Compound  Space group  Case  Method  Remark  Result
pristine Rh(111)  -  band of the rock of CH3 bonded to two Rh (the lower in wavenumber of 2 such; one mode per cell) at the reacting site before the step Me* + H* → CH4 (earlier: CH4 dissociates at a bond to H), cell area 1.0 nm²  r2SCAN+rVV10  not checked against measurements  IIR per cell (E ⊥ surface) 0.0 km/mol
clean α-Al₂O₃(0001)  -  S atom (bonded to O and Al of the surface) of adsorbed atomic S, surface coverage 0.73 nm⁻²  r2SCAN ΔSCF on r2SCAN+rVV10 geometries  not checked against measurements; less sure, as electrons probably drifted into a level that the hole pulls down  S 2p3/2 BE shift from S with 2 bonded H neighbors in H₂S vapor -2.51 eV; S 2p3/2 core-level shift minus its initial-state part, relative to S bonded to 2 H in gas-phase H₂S -2.27 eV
bixbyite In2O3  Ia-3  Mo on In's site next to N on O's site, charge +1, spin 1/2, on the In site with 6 O at a mean 2.19 Å, about C1 symmetry, nucleus: In with 6 O at 2.12 to 2.27 Å, 3.4 Å from the atom with the most spin  PBEsol on HSE06 geometries  not a gapped ground state in this method  indium-115 quadrupole coupling constant eQV_zz/h 105 MHz; integrated spin magnetization in the atom's Voronoi volume 0.012 electrons
α-quartz SiO₂  -  Zr(Si)-Va(Si) complex, total magnetic moment 0 μB for q = 0 and 1 μB for q = -1  r²SCAN  a lower electronic state was found; the carrier changes its orbital on the way; one vibration describes it poorly; such barriers missed their lab check, and real ones can be far lower  classical barrier to hole trapping by the defect in charge state -1, from configuration-coordinate curves 0.00 eV
CH3N(CH3)CH2CHN(CH3)CH3 adsorbed on Al-terminated NiAl(100)  -  -  rev-vdW-DF2  -  Bader charge on the adsorbate (net) -1.07 e; ΔΦ (after minus before adsorption) at one adsorbate per 1.0 nm² -1.55 eV; top harmonic vibrational frequency of the adsorbed species 3020 1/cm
Si(111) with an overlayer of SiO₂  -  Si atom (bonded to 4 Si at 2.36 to 2.53 Å; 4.2 Å from the defect's centre; 7.1 Å into the Si from the interface) at interstitial H (charge -1; 8.5 Å into the Si from the interface) in a stack  HSE06 ΔSCF  atoms' shifts narrowly missed their lab check; one small model of the interface; the frozen core made Si's shifts 12% too large in test molecules  Si 2p core-level shift relative to the same atom in the defect-free structure -0.80 eV
perfect crystal of hcp Ru  -  uniaxial tension normal to (20-21) at 0 K, lateral lattice fixed, no shear, minimal cell (slip suppressed)  r²SCAN  not checked against measurements  theoretical strength σth (maximum normal stress in tension) 49.3 GPa
trigonal LiNbO₃  -  Rh(Nb) center  r2SCAN with HSE06 band edges  less sure for a partly filled d or f shell; the host's gap is unsure  (+2/+1) charge transition level above the VBM 0.92 eV; (+2/+1) charge transition level below the CBM 4.11 eV; (+1/0) charge transition level above the VBM 1.96 eV; (+1/0) charge transition level below the CBM 3.07 eV; (0/-1) charge transition level above the VBM 2.26 eV; (0/-1) charge transition level below the CBM 2.77 eV
wurtzite GaN  P63mc  Mn on Ga's site next to interstitial F, in its lowest form at each charge  HSE06  not checked against measurements  CTL (+1/0) referenced to the valence band edge, cell volume changed hydrostatically by -1.5% 0.510 eV; CTL (+1/0) referenced to the valence band edge, cell volume changed hydrostatically by +1.5% 0.483 eV; (+1/0) charge transition level above the VBM at -2% biaxial strain in the (001) plane 0.340 eV; (+1/0) charge transition level above the VBM at +2% biaxial strain in the (001) plane 0.506 eV; ε(+1/0) − E_VBM for the lowest-energy orientation under [100] uniaxial stress at -1% strain 0.425 eV; ε(+1/0) − E_VBM for the lowest-energy orientation under [100] uniaxial stress at +1% strain 0.481 eV
rearranged form of fluorinated hexagonal La₂O₃(0001), with F, after adsorbing 3.3 HF per nm²  -  removal of one surface atom as H2O(g), 1.20 nm² surface cell  r2SCAN+rVV10  not checked against measurements; a rebuilt layer, which a real surface needn't reach; an upper bound  ΔE_rem (minimum over sites found, any ligands supplied by the surface) 1.48 eV
N₂H₄(ads) → 2 NH₂(ads) on Mo(110) with 5.3 preadsorbed Cl atoms per nm²  -  surface cell area 1.12 nm²  RPBE//rev-vdW-DF2  the layer rearranges into a higher form than its reference, and a lower one may exist; any barrier to entering the layer is left out  transition-state level on the energy profile, with the gas-phase reactant as zero -0.20 eV
cation-codoped polar orthorhombic Hf₀.₅Zr₀.₅O₂ containing Ge (3.12% of cation sites) and Ce (3.12% of cation sites)  -  fully relaxed, one Hf₁₅Zr₁₅GeCeO₆₄ SQS, lowest unconstrained polarization switching pathway found for 32 f.u.  HSE06 on r2SCAN+rVV10 geometries  -  calculated band gap Eg (at the transition state) 4.11 eV
Si  Fd-3m  Cd on Si's site at the 90° Shockley partial, Burgers vector 1/6⟨112⟩, line along ⟨110⟩, glide plane (111), core structure: glide set, with the single-period reconstruction, one defect per 15.4 Å of line  r²SCAN  -  shortest bond length of Cd at the dislocation core in the 0 charge state 2.51 Å; Löwdin Q(Cd), core site, charge state 0 1.27 e; separation between the most favourable binding site and the centre of the dislocation core in charge state 0 1.3 Å; percentage excess in Voronoi volume, in the pristine core, at its preferred site in charge state 0 -1.2 %
pristine Cu(110)  -  band of the symmetric Si-C stretch of CH3 bonded to Si (one mode per cell) at the reacting site after the step SiMe3(NMe2) → SiMe3* + NMe2*, cell area 1.1 nm²  PBEsol  not checked against measurements; the product may have lower forms  IIR per cell (E ⊥ surface) 6.0 km/mol
amorphous InGaO_x (In/Ga = 2/1)  -  O atom (bonded to 3 In and 1 Ga; 2.59 Å from the defect) at an O vacancy (charge +2; the missing O was bonded to 1 In and 2 Ga; nearest metals Ga at 2.1 Å, In at 2.2 Å, Ga at 2.6 Å, Ga at 2.8 Å and In at 3.6 Å)  HSE06 on r2SCAN geometries  such values missed their lab check; a learned potential made the glass; includes a lasting rearrangement of the glass  oxygen-17 quadrupolar coupling C_Q 3.61 MHz
TS3 for Si–Ge bond cleavage in Si(GeH₃)(OH)₂-GeH₃ (SiGe cluster model) by aqueous OH⁻  -  1 further explicit water, etchant at 1 mol/L, associative path; at this point: H transfer  ωB97M-V/SMD//B3LYP-D4  -  net atomic charge of the silicon centre from intrinsic atomic orbitals 1.58 e; IAO partial charge of the leaving germanium atom -0.11 e
Ni(CO)₃ on the (111) surface of nickel  -  -  rev-vdW-DF2  some starts fell apart, so it may be short-lived  Bader charge on the adsorbate (net) -0.91 e; ΔΦ (after minus before adsorption) at one adsorbate per 0.85 nm² 0.47 eV; top harmonic vibrational frequency of the adsorbed species 1583 1/cm
fluorinated monoclinic HfO2(001), with 7.6 bridging F per nm²  -  C atom (bonded to H, 2 C and Hf; one of 5 alike) of intact adsorbed HfCp(NMe2)3, coverage 0.95 per nm²  r2SCAN ΔSCF on r2SCAN+rVV10 geometries  its lab check passed, but had no case like this; one of several forms of this termination; the surface is metastable, as it has a lower form  C 1s BE (vs. E_vac of the adsorbate-free surface, one-point calibration to experiment) 290.07 eV
cubic SrTiO₃ (Pm-3m) with Cl at 1.23% of the O positions and a dopant density of 6.2 × 10²⁰ /cm³  -  periodic dopants in charge state q = 0, undoped lattice parameters from r2SCAN, w/o SOC  LAK on r2SCAN geometries  not checked against measurements; forms that distort the whole host were lower  Fermi energy measured from the bottom of the conduction band for rigid filling of the undoped host bands with as many electrons 0.108 eV; density of states at the Fermi energy for a rigid-band model of the pristine host with equal electron density 9.5e+21 per eV per cm³
amorphous GaZnO_x (Ga/Zn = 2/1)  -  O atom (bonded to 2 Ga and 1 Zn; 2.77 Å from the defect) at an O vacancy holding two H (charge 0; as two H on metals; the missing O was bonded to 2 Ga and 1 Zn; nearest metals Ga at 2.0 Å, Zn at 2.0 Å, Ga at 2.3 Å, Ga at 3.2 Å and Ga at 3.2 Å)  r²SCAN  such values missed their lab check; a learned potential made the glass  oxygen-17 quadrupolar coupling C_Q 5.83 MHz; electric-field-gradient (EFG) asymmetry η 0.74
zinc-blende CdTe  F-43m  Ag on Cd's site next to P on Te's site, charge -1, C3v symmetry  HSE06 at r2SCAN's lattice  -  length of the P–Ag bond at the defect center in a supercell of 64 lattice sites with single-k-point sampling 2.600 Å
4H-SiC  -  complex of a vanadium-for-Si substitution and a C self-interstitial, 4H, k site of the Si sublattice, charge state 0 with S = 1/2, near-Cs symmetry  DD-PBE0 on HSE06 geometries  -  net unpaired spin on all carbon atoms combined 0.22 electrons; net unpaired spin on all silicon atoms combined 0.13 electrons; net unpaired spin on all vanadium atoms combined 0.65 electrons
isolated Mg(ads) at step B (triangular microfacet) of Ag(111)  -  -  r2SCAN+rVV10  -  energy change for attachment to the step from the lower terrace, relative to the terrace site -0.523 eV
HNMe2 adsorbed on AlN(0001), with three F for every four top Al atoms  -  coverage 1.00 per nm², intact  r2SCAN+rVV10  the slab has an unscreened polarization field; a bond of the surface opens  Bader charge on the adsorbate (net, positive for electron loss) 0.06 e; adsorbate-induced shift of the vacuum level 0.32 eV